Computed values

crystal  system  theory  remark  result
amorphous InGaZnO4 (cooled at 270 K/ps)  Ga atom (bonded to 4 O; 3.71 Å from the defect) at interstitial H (charge -1; as a hydroxyl; nearest metals Zn at 2.4 Å, Ga at 2.4 Å, Ga at 2.5 Å, In at 2.7 Å and Zn at 2.7 Å)  HSE06 on r²SCAN geometries  such values missed their lab check; a learned potential made the glass; the structure isn't a minimum in HSE06; it may ionize in a larger cell; metals trap two of the electrons, and in HSE06 such forms are almost never as stable as charge +1  ⁷¹Ga QCC (C_Q) -14.5 MHz
bare Ru(0001)  surface Ru atom (bonded to 9 Ru, and to C of the adsorbate; level with the adsorbate-free surface's top heavy atom; one of 2 alike) beside reacted W(CO)6 (split into C5O5W (on Ru) and CO (on Ru)), coverage 0.99 per nm²  r²SCAN+rVV10  other products may be lower  shortest Ru-Ru bond distance 2.57 Å; longest Ru–Ru bond length 2.80 Å; distance from surface Ru to the bonded C atom of the adsorbate 2.22 Å
free-standing (001) slab of polar orthorhombic (Pca21) ZrO2 with 8 cation layers  polar along c, 1×2 lateral cell, O²⁻ excess on the positive face and equal deficit on the negative face, each 1 per 53 Å²  r²SCAN+rVV10  not checked against measurements  σ_surf along the 5.06 Å cell vector (tension-positive convention) 1.08 N/m; surface stress f⊥ (perpendicular to the 5.06 Å cell edge, positive for tension) 1.24 N/m; shear surface stress along the 5.06 Å cell edge (absolute value) 1.73 N/m
dried amorphous SiO2, with strained, exposed Si and 1.4 free OH per nm²  reaction Si2H6 → SiH2(SiH3)* + H* (opening one of the surface's Si-O bonds), 1.45 nm² cell  rev-vdW-DF2//r²SCAN+rVV10  not checked against measurements; one patch of a glass that a learned potential made; the slab has a lower form  ΔE_rxn (separated reactants → adsorbed products) -1.54 eV
single copper adatom on the (111) surface of iridium with quarter-monolayer sulfur coverage  -  transition-state theory on PBEsol with r²SCAN+rVV10's prefactor  not checked against measurements; the added element's arrangement is assumed  single-path hopping rate in the most favourable direction at 25 °C 2.1e+07 s⁻¹; single-path hopping rate in the most favourable direction at 100 °C 2e+08 s⁻¹; single-path hopping rate in the most favourable direction at 250 °C 2.6e+09 s⁻¹; single-path hopping rate in the most favourable direction at 400 °C 1.1e+10 s⁻¹
a single Cu adatom at an A step (with a square microfacet), with Sn in every second site of its edge, of Cu(111)  -  PBEsol  the adatom is metastable, as it's lower once it enters or rearranges the surface; the added element's arrangement is assumed  ΔE(terrace → step foot) -0.671 eV
C–Ne pair (neutral atoms, isolated)  zero of energy at infinitely separated atoms, lowest electronic state obtained  scalar-relativistic Hartree-Fock  not checked against measurements  interatomic potential at 0.7 Å 54.80 eV; interatomic potential at 0.8 Å 31.79 eV; interatomic potential at 0.9 Å 19.18 eV; interatomic potential at 1 Å 12.14 eV; interatomic potential at 1.1 Å 8.101 eV; interatomic potential at 1.2 Å 5.664 eV
clean TiN(100) slab  C atom (in C5H9O2; bonded to 3 H and C; one of 3 alike) of reacted tBuCOOH (split into C5H9O2 (on Ti) and H (on Ti)), surface coverage 0.86 nm⁻²  RPBE ΔSCF on r²SCAN+rVV10 geometries  not checked against measurements; other products may be lower; the hole is probably overscreened in this small cell; a charge-transfer final state, so the main line may lie higher  core-level C 1s binding-energy shift (relative to C bonded to 3 H and C in gaseous tBuCOOH, after adding the adsorbate-free surface's work function) -2.04 eV